Within SevenNet-0 (machine-learned potential), KYZr<sub>2</sub>O<sub>6</sub> (Amm2) (remark: without LO-TO splitting) is found to have a highest zone-center phonon of 748 cm⁻¹.

Mo<sub>6</sub>PbSe<sub>4</sub>S<sub>4</sub> (P-1) was studied in PET-OMat-S (machine-learned potential), where its formation energy equals -0.6 eV per atom.

Zr3Mo2Si3 (P63/mcm) was studied in PBE, where its density of states within about 0.4 eV of the Fermi level equals 0.582 states/eV per atom.

Within HSE06@PBE, Cd<sub>2</sub>Zn<sub>6</sub>S<sub>6</sub>TeSe (Pm) (+2% (100) biaxial strain) is found to have a calculated smallest direct gap of 1.490 eV.